Computed values

crystal & case & functional & remark & result \\
\hline
Cl on O's site in amorphous In-Ga-Zn oxide (In:Ga:Zn = 1:3:2) & at an O site originally bonded to Ga at 1.84 Å, Ga at 1.85 Å, Zn at 1.99 Å & HSE06 & a learned potential made the glass; not checked against measurements; one site in one model; includes a lasting rearrangement of the glass & (+1/−1) CTL below the CBM -0.13 eV \\
amorphous indium zinc oxide (In:Zn = 1:3 in atomic ratio) with interstitial oxygen & at a site where it rests at charge 0 as a peroxide ion, with O bonded to Zn at 1.94 Å, Zn at 2.08 Å, Zn at 2.15 Å, and O bonded to Zn at 1.99 Å, Zn at 2.14 Å, Zn at 2.29 Å & HSE06 (relaxed in HSE06) & a learned potential made the glass; not checked against measurements, and a related check on crystals missed; one site in one model; includes a lasting rearrangement of the glass; a lower form of another sort isn't counted & (0/−1) CTL below the CBM -0.18 eV; (0/−1) CTL above the VBM 2.30 eV \\
substitutional N at the O site in a-InGaZnO with In:Ga:Zn = 3:1:2 & on a threefold-coordinated O site with In neighbors at 2.08, 2.09 and 2.12 Å in the pristine host & DD-PBE0 & a learned potential made the glass; not checked against measurements, and a related check on crystals missed; one site in one model & (+1/−1) CTL below the CBM 0.91 eV; (+1/−1) CTL above the VBM 2.03 eV \\
(O$_{2}$)_i in a-InGaO (In:Ga = 1:1) & site bordering a void, geometry at charge 0: spin-triplet O$_{2}$, both O atoms without metal bonds & HSE06 & a learned potential made the glass; not checked against measurements, and a related check on crystals missed; one site in one model & (0/−2) CTL below the CBM 0.73 eV; (0/−1) CTL below the CBM 0.66 eV; (−1/−2) CTL below the CBM 0.79 eV \\
O interstitial in amorphous In-Ga-Zn-O (In:Ga:Zn = 5:1:3) & site relaxing to a peroxide at q = 0, with O–Ga = 1.87 Å and O–In = 2.20 Å on one O, O–Zn = 1.98 and 2.07 Å on the other & DD-PBE0 & a learned potential made the glass; not checked against measurements, and a related check on crystals missed; one site in one model & (0/−2) CTL below the CBM 0.84 eV; (0/−2) CTL above the VBM 2.04 eV \\
H interstitial in amorphous In-Ga-Zn-O (In:Ga:Zn = 1:3:6) & sample-averaged & HSE06 & a learned potential made the glass; not checked against measurements; the RPA puts such levels lower in energy; some of its traps are shallow in r2SCAN, and may ionise in a larger cell & defect level +1/-1 below E$_{C}$ (positive = below the CBM), with each charge state at its minimum-energy site -0.33 eV \\
an interstitial O2 molecule in amorphous InGaZnO4 & at a site beside a void where it rests at charge 0 as a triplet O2 molecule, with O bonded to no metal, and O bonded to no metal & DD-PBE0 & a learned potential made the glass; not checked against measurements, and a related check on crystals missed; one site in one model & (−1/−2) CTL below the CBM 0.64 eV \\
(O$_{2}$)_i in a-GaZnO (Ga:Zn = 1:1) & in the configuration beside a void that for defect charge 0 is triplet-state O$_{2}$, one oxygen atom having a 2.46 Å bond to zinc and the other no bond to a metal & HSE06 & a learned potential made the glass; not checked against measurements, and a related check on crystals missed; one site in one model & (0/−2) CTL below the CBM 0.81 eV; (0/−1) CTL below the CBM 0.66 eV; (−1/−2) CTL below the CBM 0.96 eV \\
peroxide defect formed by hole self-trapping (charge state +2) in amorphous In-Ga-Zn-O (In:Ga:Zn = 1:4:1) & localized within a few Å of an O site at the valence band maximum, originally coordinated by two Ga (1.83, 1.84 Å) and one Zn (1.96 Å) & r2SCAN & a learned potential made the glass; not checked against measurements, and a related check on crystals missed; one site in one model & (+2/0) CTL below the CBM 1.69 eV; (+2/0) CTL above the VBM 0.10 eV \\
self-trapped holes (a peroxide at charge +2) in amorphous In-Ga-Zn oxide (In:Ga:Zn = 4:1:1) & on atoms within a few Å of an O site at the top of the valence band, originally bonded to Zn at 1.98 Å, In at 2.05 Å, In at 2.13 Å & r2SCAN & a learned potential made the glass; not checked against measurements, and a related check on crystals missed; a single hole may be bound too weakly; one site in one model & (+2/+1) CTL below the CBM 0.88 eV; (+2/+1) CTL above the VBM 0.34 eV \\
N-doped amorphous In-Zn-O (one N_O, In:Zn = 1:5) & at the oxygen site bound to zinc at 2.08 and 2.08 Å and to indium at 2.20 and 2.31 Å prior to defect formation & HISS & a learned potential made the glass; not checked against measurements, and a related check on crystals missed; a single hole may be bound too weakly; one site in one model & (+1/0) CTL below the CBM 1.01 eV; (0/−1) CTL below the CBM 1.16 eV; (+1/0) CTL above the VBM 1.95 eV; (0/−1) CTL above the VBM 1.79 eV \\
N-doped amorphous In-Ga-O (one N_O, In:Ga = 3:1) & at an O position whose bonds measured 1.81 and 1.99 Å to Ga and 2.10 Å to In before the defect was introduced & r2SCAN & a learned potential made the glass; not checked against measurements, and a related check on crystals missed; the RPA puts such levels lower in energy; one site in one model; includes a lasting rearrangement of the glass & (+1/−1) CTL below the CBM 0.15 eV \\